Ru monomer on Cu(111) with a quarter of the first-layer atoms replaced by Mg / transition-state theory on r2SCAN+rVV10 (remark: not checked against measurements; functionals disagree on its spin; the added element's arrangement is assumed) / jump rate per path along the easiest diffusion direction at 25 °C: 0.12 s⁻¹ / jump rate per path along the easiest diffusion direction at 100 °C: 62 s⁻¹ / jump rate per path along the easiest diffusion direction at 250 °C: 73000 s⁻¹ / jump rate per path along the easiest diffusion direction at 400 °C: 3.7e+06 s⁻¹